When cubic CsNbCl<sub>6</sub> (space group #216) is calculated with PET-OMat-S (machine-learned potential), the formation energy is -1.71 eV per atom.